When tetragonal P4Si3 (#121) (carriers: electrons) is calculated with PBEsol, with the gap widened to HSE06's, the electronic dielectric constant with a scissor shift to the HSE06 band gap is 11.0 and the static dielectric constant with the band gap corrected to the HSE06 value is 12.6.